First-principles data

We ran DFT-HSE06 on K5CoO2Se (space group P4/mmm) and found that its birefringence Δn (λ = 193 nm, HSE06 bands) is 0.378 and its real part of the complex refractive index at 193 nm from HSE06 bands is 1.72.
When calcite-type FeBO₃ is calculated with DFT-HSE06, the birefringence Δn (λ = 193 nm, HSE06 bands) is 0.165 and the real part of the complex refractive index at 193 nm from HSE06 bands is 1.63.
When Li₃FeAl₂O₆ (space group C2/m) is calculated with DFT-HSE06, the birefringence Δn (λ = 193 nm, HSE06 bands) is 0.233 and the real part of the complex refractive index at 193 nm from HSE06 bands is 2.10.
When rutile SnO₂ (space group P4₂/mnm) is calculated with DFT-HSE06, the birefringence Δn (λ = 193 nm, HSE06 bands) is 0.180 and the real part of the complex refractive index at 193 nm from HSE06 bands is 2.13.
We ran DFT-HSE06 on Sr₃AlSb₃ (space group Cmce) and found that its birefringence Δn (λ = 193 nm, HSE06 bands) is 0.105 and its real part of the complex refractive index at 193 nm from HSE06 bands is 1.19.
We ran DFT-HSE06 on Tl₂Mn₃F₈ (space group C2/m) and found that its birefringence Δn (λ = 193 nm, HSE06 bands) is 0.182 and its real part of the complex refractive index at 193 nm from HSE06 bands is 1.88.
When GdS₂ (space group P2₁/c) is calculated with DFT-HSE06, the birefringence Δn (λ = 193 nm, HSE06 bands) is 0.154 and the real part of the complex refractive index at 193 nm from HSE06 bands is 2.57.
When Li₂CrO₄ (space group Pmn2₁) is calculated with DFT-HSE06, the birefringence Δn (λ = 193 nm, HSE06 bands) is 0.206 and the real part of the complex refractive index at 193 nm from HSE06 bands is 2.18.
When MgCoF₆ (space group R3̄) is calculated with DFT-HSE06, the birefringence Δn (λ = 193 nm, HSE06 bands) is 0.099 and the real part of the complex refractive index at 193 nm from HSE06 bands is 1.25.
When Rb2KCrCl6 (space group Fm-3m) is calculated with DFT-HSE06, the birefringence Δn (λ = 193 nm, HSE06 bands) is 0.015 and the real part of the complex refractive index at 193 nm from HSE06 bands is 2.13.
When Ti₂Sn₃O₁₀ (space group Cmm2) is calculated with DFT-HSE06, the birefringence Δn (λ = 193 nm, HSE06 bands) is 0.086 and the real part of the complex refractive index at 193 nm from HSE06 bands is 2.05.
When Sr₂La₂MgTi₃O₁₂ (space group P1) is calculated with DFT-HSE06, the birefringence Δn (λ = 193 nm, HSE06 bands) is 0.081 and the real part of the complex refractive index at 193 nm from HSE06 bands is 2.19.